Simulation summary

* uncoated NiAl(110) substrate, ordered monolayer of the alkyne C6H10 (R-C≡CH → RCC* + ½ H2, R = butyl), 4.33 molecules per nm², 1 per cell: optB88-vdW on rev-vdW-DF2 geometries (remark: not checked against measurements) average reaction energy per adsorbate (uncoated surface and gas as reference, negative = favourable) -1.54 eV
* bare β-Si3N4(10-10), N atom (in C6H17HfN3; bonded to 2 C and Hf; one of 2 alike) of reacted Hf(NMe2)4 (split into C6H17HfN3 (on N and Si), H (on N) and C2H6N (on Si)), coverage 0.76 per nm²: r²SCAN+rVV10 (remark: other products may be lower) bond length d(N-C) 1.45 Å, bond length d(N-Hf) 2.01 Å, perpendicular height above the outermost heavy atom of the adsorbate-free substrate 2.3 Å